First-principles data

WSnSe5 in No. 107; PET-OMat-S (machine-learned potential); average volume per atom 48.1 Å³ per atom
Y5Sb3 in No. 193, +2% uniaxial strain along [1-100]; GGA-PBEsol; D(E) averaged from about 0.4 eV below to about 0.4 eV above EF 0.770 states/eV per atom; ΔE vs. the undeformed cell 3.595 meV/atom; tension-positive uniaxial stress 2.135 GPa
CaBe2Ge2 in P4/nmm; SCAN (remark: doubtful: it includes the strain energy of another functional's geometry); formation energy per atom -0.32 eV/atom
CuW in No. 129; GGA-PBEsol; ρ_calc 14.81 g/cm^3; average nearest-neighbor distance 2.570 Å; unit-cell parameter a 3.177 Å; c 5.495 Å; mean bond length between the W site and its 14 nearest neighbours 2.822 Å